1. interstitial H in amorphous In2O3 (in cells of 150 atoms), charge -1, as a hydroxyl whose O is bonded to In at 2.05 Å, In at 2.09 Å, with the next O 1.42 Å from H: r²SCAN (remark: a learned potential made the glass; this method's wavenumbers just missed their lab check) harmonic O-H stretching frequency 2748 cm^-1, O–H bond distance 1.007 Å, Bader charge on H 0.63 e
2. H interstitial in amorphous In-Ge-O (In:Ge = 5:1), charge +1, as a hydroxyl whose O is bonded to In at 2.21 Å, In at 2.23 Å, In at 2.29 Å, with the next O 1.85 Å from H: r²SCAN (remark: a learned potential made the glass; this method's wavenumbers just missed their lab check) harmonic O-H stretching frequency 3358 cm^-1, O–H bond distance 0.985 Å, Bader charge on H 0.59 e